Simulation summary

According to r2SCAN+rVV10 shifted to the HSE06 gap, NpPb2LiTe4 [P2/m] has a calculated absorption onset relative to the band gap of 0.16 eV, an energy at which direct absorption first reaches 10 per micrometre of 2.15 eV, a linear absorption coefficient (direct transitions, 589 nm) of 8.6 per μm and a η_max of an ideal 0.5 μm thick solar cell (direct transitions only) of 28.5 %.
At the r2SCAN+rVV10 shifted to the HSE06 gap level, TlFeSe2 [C2/m] shows a calculated absorption onset relative to the band gap of 0.30 eV, an energy at which direct absorption first reaches 10 per micrometre of 2.23 eV, a linear absorption coefficient (direct transitions, 589 nm) of 4.4 per μm and a η_max of an ideal 0.5 μm thick solar cell (direct transitions only) of 19.3 %.
According to r2SCAN shifted to the HSE06 gap, CeBaN2 [P6_3/mmc] has a calculated absorption onset relative to the band gap of 0.27 eV, an energy at which direct absorption first reaches 10 per micrometre of 2.20 eV, a linear absorption coefficient (direct transitions, 589 nm) of 5.7 per μm and a η_max of an ideal 0.5 μm thick solar cell (direct transitions only) of 22.4 %.
According to r2SCAN+rVV10 shifted to the HSE06 gap, BiBaSe3 [C2/m] has a calculated absorption onset relative to the band gap of 0.08 eV, an energy at which direct absorption first reaches 10 per micrometre of 1.57 eV, a linear absorption coefficient (direct transitions, 589 nm) of 31 per μm and a η_max of an ideal 0.5 μm thick solar cell (direct transitions only) of 30.2 %.
At the r2SCAN shifted to the HSE06 gap level, AuBi3O6 [P2/m] shows a calculated absorption onset relative to the band gap of 0.32 eV, an energy at which direct absorption first reaches 10 per micrometre of 3.01 eV, a linear absorption coefficient (direct transitions, 589 nm) of 0.00 per μm and a η_max of an ideal 0.5 μm thick solar cell (direct transitions only) of 8.2 %.
At the r2SCAN+rVV10 shifted to the HSE06 gap level, SnS [R3m] shows a calculated absorption onset relative to the band gap of 0.01 eV, an energy at which direct absorption first reaches 10 per micrometre of 0.75 eV, a linear absorption coefficient (direct transitions, 589 nm) of 46 per μm and a η_max of an ideal 0.5 μm thick solar cell (direct transitions only) of 3.7 %.
According to r2SCAN+rVV10 shifted to the HSE06 gap, AcPmNa2Te4 [P2/m] (remark: 4f levels left out) has a calculated absorption onset relative to the band gap of 0.70 eV, an energy at which direct absorption first reaches 10 per micrometre of 2.81 eV, a linear absorption coefficient (direct transitions, 589 nm) of 0.057 per μm and a η_max of an ideal 0.5 μm thick solar cell (direct transitions only) of 8.3 %.
According to r2SCAN+U shifted to the HSE06 gap, TaMnCa2O6 [P2_1/c] has a calculated absorption onset relative to the band gap of 0.57 eV, an energy at which direct absorption first reaches 10 per micrometre of 4.15 eV, a linear absorption coefficient (direct transitions, 589 nm) of 0.00 per μm and a η_max of an ideal 0.5 μm thick solar cell (direct transitions only) of 8.9 %.
At the r2SCAN shifted to the HSE06 gap level, RhLi2F6 [P4_2/mnm] shows a calculated absorption onset relative to the band gap of 0.10 eV, an energy at which direct absorption first reaches 10 per micrometre of 2.61 eV, a linear absorption coefficient (direct transitions, 589 nm) of 0.00 per μm and a η_max of an ideal 0.5 μm thick solar cell (direct transitions only) of 10.7 %.
According to r2SCAN+U shifted to the HSE06 gap, Mo16YO44 [P1] has a calculated absorption onset relative to the band gap of 0.57 eV, an energy at which direct absorption first reaches 10 per micrometre of 1.82 eV, a linear absorption coefficient (direct transitions, 589 nm) of 37 per μm and a η_max of an ideal 0.5 μm thick solar cell (direct transitions only) of 18.1 %.
At the r2SCAN+U shifted to the HSE06 gap level, VTiO4 [Pm] shows a calculated absorption onset relative to the band gap of 0.32 eV, an energy at which direct absorption first reaches 10 per micrometre of 2.86 eV, a linear absorption coefficient (direct transitions, 589 nm) of 0.00 per μm and a η_max of an ideal 0.5 μm thick solar cell (direct transitions only) of 6.0 %.
At the r2SCAN shifted to the HSE06 gap+SOC level, HfPb3Na2S6 [C2/m] shows a calculated absorption onset relative to the band gap of 0.37 eV, an energy at which direct absorption first reaches 10 per micrometre of 2.67 eV, a linear absorption coefficient (direct transitions, 589 nm) of 0.92 per μm and a η_max of an ideal 0.5 μm thick solar cell (direct transitions only) of 17.8 %.
According to r2SCAN+rVV10 shifted to the HSE06 gap, OsAgKBr6 [P312] has a calculated absorption onset relative to the band gap of 0.11 eV, an energy at which direct absorption first reaches 10 per micrometre of 1.35 eV, a linear absorption coefficient (direct transitions, 589 nm) of 18 per μm and a η_max of an ideal 0.5 μm thick solar cell (direct transitions only) of 28.7 %.
According to r2SCAN+rVV10 shifted to the HSE06 gap, PtSe2 [R-3m] has a calculated absorption onset relative to the band gap of 0.58 eV, an energy at which direct absorption first reaches 10 per micrometre of 1.84 eV, a linear absorption coefficient (direct transitions, 589 nm) of 35 per μm and a η_max of an ideal 0.5 μm thick solar cell (direct transitions only) of 15.3 %.
According to r2SCAN+rVV10 shifted to the HSE06 gap, SnK3Se3 [P2_1/c] has a calculated absorption onset relative to the band gap of 0.01 eV, an energy at which direct absorption first reaches 10 per micrometre of 2.78 eV, a linear absorption coefficient (direct transitions, 589 nm) of 0.00 per μm and a η_max of an ideal 0.5 μm thick solar cell (direct transitions only) of 10.6 %.
At the r2SCAN+rVV10 shifted to the HSE06 gap level, Ba2InAsS5 [Cmc21] shows a calculated absorption onset relative to the band gap of 0.69 eV, an energy at which direct absorption first reaches 10 per micrometre of 2.95 eV, a linear absorption coefficient (direct transitions, 589 nm) of 0.00 per μm and a η_max of an ideal 0.5 μm thick solar cell (direct transitions only) of 6.9 %.